barium-doped ZrO2 in the polar Pca2_1 phase, Ba on 3.12% of cation sites with compensating V_O on 1.56% of O sites, (111) film, +2% epitaxial strain, one Zr31BaO63 SQS supercell | r2SCAN+rVV10 | theoretical density 5.893 g cm⁻³ | ω_eff of the polar phonons 279 cm^-1
bare Ru(0001) surface, HfCl4 adsorbed on a full inhibitor layer of hexafluoroacetylacetone (enol) (bound by Hhfac → C5HO2F6* + ½ H2; 2.5 per nm²), less one molecule per cell,, 1.57 nm² surface unit cell, gas-phase pressure of 10 Pa | transition-state theory on r2SCAN+rVV10 (remark: not checked against measurements; with estimated vibrations) | log10 θ_mol,eq (fractional, non-reactive) at 250 °C 0.0
the gas-phase dissociative electron attachment e⁻ + Ag(PF3) → Ag⁻ + PF3 | ωB97M-V//ωB97X-D3(BJ) (remark: not checked against measurements) | 0 K thermochemical threshold energy -1.04 eV
amorphous 1:1:2 indium-gallium-zinc oxide, In atom (bonded to 5 O; 3.77 Å from the defect) at an O vacancy holding one H (charge -1; as H on metal; the missing O was bonded to 3 In and 1 Zn; nearest metals Zn at 1.9 Å, In at 2.2 Å, In at 2.6 Å, In at 3.1 Å and Zn at 3.7 Å) | DFT-r2SCAN (remark: not checked against measurements; a learned potential made the glass; metals trap two of the electrons, and in HSE06 such forms are almost never as stable as charge +1; includes a lasting rearrangement of the glass; without the cell's charged background, about 0.2 eV higher per unit of positive charge; with the core hole its sign may differ) | initial-state In 1s core-level binding energy shift relative to the In average in the defect-free film 0.36 eV | In 1s BE shift (initial state only, same atom, defective minus pristine) -0.06 eV
gaseous SnCl4(PMe3), name: tetrachloro(trimethylphosphine)tin | ωB97M-V//ωB97X-D3(BJ) | Cl-centred 3p character of the orbital holding the additional electron in the structurally relaxed anion 47 % | Sn-centred 5s character of the orbital holding the additional electron in the structurally relaxed anion 31 % | Sn-centred 5p character of the orbital holding the additional electron in the structurally relaxed anion 18 % | rms radius of the anion orbital holding the extra electron after geometry relaxation 2.3 Å
metal-insulator-metal stack of monoclinic (010) HfO2 with (001) TiN electrodes, added C atom (bonded to 1 Ti at 2.03 Å and 3 Hf at 2.06 to 2.44 Å; 2.2 Å into the monoclinic HfO2(010) from the electrode's outer plane) at C on O's site (2.2 Å into the monoclinic HfO2(010) from the electrode's outer plane) in a stack | PBEsol ΔSCF on r2SCAN geometries (remark: atoms' shifts narrowly missed their lab check; one small model of the interface; the stack has a lower, rebuilt form; includes a wider rearrangement of the stack; the oxide's binding energies are probably too high) | C 1s binding energy relative to the Fermi level, calibrated to one measured line 281.62 eV
GaN in P63mc, no. 186, Ca on Ga's site at the I1 stacking fault on (0001), net charge -1 e | DFT-r2SCAN (remark: not checked against measurements) | dopant segregation energy at the site closest to the fault plane, taken from the side of the polar fault with the lower dopant energy, negative values meaning segregation is favored 0.077 eV | minimum segregation energy over sites near the planar fault, for the side of the polar fault on which the defect has the lower energy, negative if bound to the fault 0.001 eV
amorphous 4:2:3 indium-gallium-zinc oxide, H that isn't a hydroxyl's at interstitial H (charge 0; with a neutral H atom or a hole on O) | LAK on r2SCAN geometries (remark: a learned potential made the glass; such forms are almost never the stable ones; most sites ionize in HSE06) | average isotropic ¹H hyperfine coupling constant over 4 sites 840 MHz | lowest ¹H Fermi contact hyperfine coupling among 4 sites 568 MHz | maximum isotropic hfc constant for ¹H (4 sites) 1002 MHz | ¹H isotropic hyperfine coupling (A_iso) scatter (1σ, N = 4 sites) 194 MHz
gaseous Li(OAc), name: (acetato)lithium | ωB97X-D3(BJ) | vibrational zero-point energy 1.425 eV | lowest harmonic wavenumber ν̃_min 69 cm^-1 | highest normal-mode frequency (harmonic) 3186 cm^-1
CaF2-type PtAl2 | LAK (remark: not checked against measurements) | ρ₀ × λ, isotropic constant electron mean free path 8.18 ×10⁻¹⁶ Ω m²
(Y,Ga):Hf0.5Zr0.5O2, tetragonal P42/nmc, 6.25% Y plus 6.25% Ga cation-site substitution with compensating vacancies on 3.12% of O sites, 0 GPa, Hf14Zr14Y2Ga2O62 quasirandom supercell, single configuration | DFT (LDA) (remark: not checked against measurements; the cell is held, and may deform if free) | average high-frequency dielectric constant ε_∞ 5.22
amorphous In-Ga-Zn oxide (In:Ga:Zn = 1:3:6), O atom (bonded to 2 Ga and 1 Zn; 2.74 Å from the defect) at an O vacancy (charge 0; the missing O was bonded to 1 Ga and 3 Zn; nearest metals Ga at 1.6 Å, Zn at 1.6 Å, Zn at 1.9 Å, Zn at 2.5 Å and Zn at 3.3 Å) | HSE06 on r2SCAN geometries (remark: such values missed their lab check; a learned potential made the glass; the sign means little, as η is near 1) | ¹⁷O quadrupolar coupling constant C_Q 4.79 MHz
amorphous 5:1:3 indium-gallium-zinc oxide, In atom (bonded to 6 O at 2.14 to 2.22 Å), pristine, quenched model 1 | r2SCAN with semicore states (remark: such values missed their lab check, which had only other elements; a learned potential made the glass) | ¹¹⁵In NMR quadrupolar coupling parameter C_Q 116 MHz
gaseous RhF(OH), name: fluoro(hydroxo)rhodium | ωB97X-D3(BJ) | Rh–F interatomic distance 1.863 Å | Rh–O interatomic distance 1.860 Å | ∠F–Rh–O 178 deg
ordered Hf0.5Zr0.5O2 in Cmmm, no. 65, interstitial Ta (Ta_i), at the chemical-potential limit giving the lowest formation energy, Δμ(Ta) = 0 eV (elemental reference) | r2SCAN with HSE06 band edges (remark: a lower state may be missing; not checked against measurements) | formation energy E_f of the defect with charge -3 for a Fermi level at the top of the valence band 18.80 eV
amorphous ZrO2 on amorphous Al2O3, mean line of the regular Zr atoms inside the amorphous ZrO2 in a stack | HSE06 ΔSCF (remark: one small model of the interface) | Zr 3d binding-energy shift from gaseous ZrF4, with the solid referenced to the VBM of amorphous ZrO2 and the gas to the vacuum level -11.94 eV